Computed values

We ran DFT-r2SCAN on Mn2AlGe2 [P4/mmm] and found that its density ρ is 6.07 g/cm^3, its energy relative to competing phases is 84 meV per atom, its cohesive energy Ec is 3.67 eV atom⁻¹ and its electronic density of states at the Fermi level N(EF) is 0.38 per eV per atom.
We ran DFT-r2SCAN on TiGeNOF₉ [P2₁3] and found that its density ρ is 2.94 g/cm^3, its energy relative to competing phases is -23 meV per atom and its cohesive energy Ec is 4.33 eV atom⁻¹.
When PdS₂ [C2/m] (spin polarization neglected) is calculated with r²SCAN+rVV10, the density ρ is 5.12 g/cm^3, the cohesive energy Ec is 3.83 eV atom⁻¹ and the electronic density of states at the Fermi level N(EF) is 0.01 per eV per atom. As measured, PdS2 (Pbca) has a density of 4.91 g/cm³.
When BaCuZnF₇ [P2₁/m] is calculated with DFT-r2SCAN, the density ρ is 5.03 g/cm^3 and the cohesive energy Ec is 4.11 eV atom⁻¹.
When CaHfO [Pmmn] (spin polarization neglected) is calculated with DFT-r2SCAN, the density ρ is 7.60 g/cm^3, the cohesive energy Ec is 5.84 eV atom⁻¹ and the electronic density of states at the Fermi level N(EF) is 0.362 per eV per atom.
We ran DFT-r2SCAN on Ca₅Cu₄S₇ [P3̄m1] and found that its density ρ is 3.62 g/cm^3, its energy relative to competing phases is 28 meV per atom and its cohesive energy Ec is 4.51 eV atom⁻¹.
We ran DFT-PBEsol on Ta2Ni8Cu2Zn5Al3 [R3m] and found that its density ρ is 9.20 g/cm^3, its energy relative to competing phases is 32 meV per atom and its electronic density of states at the Fermi level N(EF) is 0.46 per eV per atom.
We ran DFT-r2SCAN on KNaSiF₆ [Pna2₁] and found that its density ρ is 2.77 g/cm^3 and its cohesive energy Ec is 4.69 eV atom⁻¹.
We ran DFT-r2SCAN on FeAl₃C₃ [R3m] and found that its density ρ is 3.61 g/cm^3, its energy relative to competing phases is 251 meV per atom and its cohesive energy Ec is 5.40 eV atom⁻¹.
We ran DFT-r2SCAN on Ta₂Zn₄N [I4₁22] and found that its density ρ is 11.12 g/cm^3, its energy relative to competing phases is 216 meV per atom, its cohesive energy Ec is 4.05 eV atom⁻¹ and its electronic density of states at the Fermi level N(EF) is 0.34 per eV per atom.
When Mn₃AlAs₃ [C222₁] is calculated with r²SCAN+rVV10, the density ρ is 4.76 g/cm^3, the energy relative to competing phases is 23 meV per atom and the cohesive energy Ec is 3.77 eV atom⁻¹.
When CrRe₂IrPd₂ [Ima2] is calculated with DFT-r2SCAN, the density ρ is 15.81 g/cm^3, the energy relative to competing phases is 194 meV per atom, the cohesive energy Ec is 5.67 eV atom⁻¹ and the electronic density of states at the Fermi level N(EF) is 0.81 per eV per atom.
When Y₂Ni₂O₅ [P1̄] is calculated with r²SCAN+U, the density ρ is 5.56 g/cm^3 and the energy relative to competing phases is 110 meV per atom.
We ran r²SCAN+rVV10 on Tl₂WO₆ [P321] and found that its density ρ is 9.67 g/cm^3, its energy relative to competing phases is 35 meV per atom and its cohesive energy Ec is 4.83 eV atom⁻¹.
We ran DFT-r2SCAN on CeVO₄ [C2/m] and found that its density ρ is 4.64 g/cm^3, its energy relative to competing phases is 160 meV per atom and its cohesive energy Ec is 6.43 eV atom⁻¹. As measured, CeVO4 (I41/amd) has a density of 4730 kg/m³ (295 K).
We ran DFT-r2SCAN on ZrAu2Al2 [F-43m] (no spin) and found that its density ρ is 10.25 g/cm^3, its cohesive energy Ec is 4.49 eV atom⁻¹ and its electronic density of states at the Fermi level N(EF) is 0.311 per eV per atom.